β-Si3N4 (space group #176), Re replacing Si, total magnetic moment 1 μB for q = -2 and 0 μB for q = -3 by r2SCAN (remark: one charge is never the lowest (negative U); from an extrapolated curve; such barriers missed their lab check, and real ones can be far lower) => ΔEb for hole capture, q = -3 (classical, from potential energy curves along the configuration coordinate) 2.11 eV
H at the Σ13 (510)[001] symmetric tilt grain boundary in fcc Cu, one solute atom per 0.98 nm² by r2SCAN (remark: not checked against measurements) => segregation energy of the interstitial solute to the free surface, referenced to an interstitial site in bulk Cu, most favourable site on either fracture surface (negative favours segregation) -0.71 eV
bimolecular surface reaction of Al(CH3)2 and MoOCl3 adsorbates to Al(CH3)2Cl and MoOCl2 adsorbates on the (110) face of molybdenum by rev-vdW-DF2 (remark: further bonds break past the saddle) => TS Mo···Cl distance (bond cleavage) 2.85 Å, length of the forming Al-Cl bond in the transition state 3.67 Å, magnitude of the TS imaginary frequency with the slab atoms held fixed 84 cm⁻¹, Bader charge on the adsorbate in the transition state (net) -1.86 e, ZPE correction to the forward barrier 0.00 eV
Ta (space group #136), solute Co atoms by RPBE on r2SCAN geometries (remark: the same calculation in r2SCAN missed its lab check) => equilibrium activation energy for diffusion by the interstitial mechanism, relative to its most stable site 2.62 eV
the gas-phase protolysis Mo(CH2CHCH2)Cp(CO)2 + CH3OH → Mo(CH3O)Cp(CO)2 + CH3CHCH2 by transition-state theory with Eckart tunneling on PBE0-D3(BJ)//ωB97X-D3(BJ) (remark: the same calculation in ωB97M-V missed its lab check on rates; part of the path wasn't followed, so the barrier may be higher) => log₁₀ of the second-order rate constant (cm³ molecule⁻¹ s⁻¹) in the infinite-pressure limit at 100 °C -26.5, log₁₀ of the second-order rate constant (cm³ molecule⁻¹ s⁻¹) in the infinite-pressure limit at 200 °C -24.0, log₁₀ of the second-order rate constant (cm³ molecule⁻¹ s⁻¹) in the infinite-pressure limit at 300 °C -22.3, log₁₀ of the second-order rate constant (cm³ molecule⁻¹ s⁻¹) in the infinite-pressure limit at 400 °C -21.1
InGaZnO4 (amorphous, low density, 4.75 g/cm³), In atom (bonded to 6 O and 1 H; to 6 O without the defect; 2.27 Å from the defect) at interstitial H (charge -1; as H on metal; nearest metals In at 1.9 Å, Zn at 1.9 Å, In at 2.3 Å, Ga at 3.1 Å and In at 3.3 Å) by LAK on r2SCAN geometries (remark: such values missed their lab check, which had only other elements; a learned potential made the glass; usually not the lowest form at this charge; includes a lasting rearrangement of the glass) => indium-115 quadrupolar coupling C_Q -262 MHz
the reaction Ru(dmpd)2* → Ru(CH3C(CH)CHC(CH2)CH3)(dmpd)* + H* on Ru(0001) precovered with 10.1 H per nm², 1.59 nm² cell, dmpd: 2,4-dimethylpentadienyl by RPBE//rev-vdW-DF2 (remark: the barrier may be too high, as the path starts above the reactants' lowest state; the search may have missed a lower arrangement of the layer; any barrier to entering the layer is left out; only an estimate, as no saddle converged) => transition-state energy referenced to the vapour-phase reactant 2.63 eV
the gas-phase dissociation MoCp2F → MoCpF + Cp by B2GP-PLYP-D3(BJ)//ωB97X-D3(BJ) (remark: not checked against measurements) => D_0 3.58 eV
Si-doped wurtzite Al0.75Sc0.25N with Si on 6.25% of cation sites and charge-compensating vacancies on 2.08% of cation sites, zero stress, one Al32Sc12Si3N48 special quasirandom structure (SQS) by r2SCAN => c-axis longitudinal acoustic velocity with piezoelectric stiffening 9.26 km s⁻¹
a-InGaZnO (In:Ga:Zn = 2:2:1), In atom (bonded to 6 O at 2.10 to 2.36 Å), sample 5, generated by quenching, no defect introduced by LAK on r2SCAN geometries (remark: such values missed their lab check, which had only other elements; a learned potential made the glass) => indium-115 quadrupolar coupling C_Q 110 MHz
zincblende InAs (space group #216), Y replacing In, chemical potentials referenced to the elemental phases by HSE06 (remark: a hybrid suits this metal reservoir poorly; not checked against measurements) => defect formation energy E^f for a mid-gap Fermi level -1.22 eV, most stable charge state with the Fermi level at midgap 0.00 e, formation energy at the VBM for charge state 0 -1.22 eV
insertion channel of the gas-phase SiH2 + AlF3 reaction leading to Al(SiH2F)F2 by PW6B95-D3(BJ)//ωB97X-D3(BJ) (remark: the same calculation in ωB97M-V missed its lab check on activation energies) => H(TS) − ΣH(isolated starting reactants) at 298 K for step 2 of 2 on the singlet path -144.5 kJ/mol
amorphous In-Ga-Zn oxide (In:Ga:Zn = 1:1:4), O atom (bonded to 1 In, 1 Ga and 2 Zn; 2.81 Å from the defect) at an O vacancy holding one H (charge +1; as H on metal; the missing O was bonded to 1 In and 2 Zn; nearest metals Zn at 1.8 Å, In at 2.0 Å, Zn at 3.0 Å, Zn at 3.1 Å and Ga at 3.1 Å) by LAK on r2SCAN geometries (remark: such values missed their lab check; a learned potential made the glass) => oxygen-17 quadrupolar coupling C_Q 2.75 MHz
one Co atom on free-standing monolayer 1T-PtSe2 with one Pt vacancy, where it lands from below by r2SCAN+rVV10 (remark: this method missed its lab check) => height relative to the layer mid-plane (negative below) 0.21 Å
Al (space group #225), interstitial O paired with Si substituting for Al, supercell of 108 sites, pair distance 4.41 Å, 1 shared host neighbour, O with 4 neighbouring Al by r2SCAN (remark: not checked against measurements) => E_bind (> 0 attractive, < 0 repulsive) -0.007 eV
gas-phase reaction ZrCl3(hfac) → ZrCl3 + hfac, hfac: hexafluoroacetylacetonato by CCSD(T)//PBE0-D3(BJ) (remark: not checked against measurements) => BDE_298 493.1 kJ/mol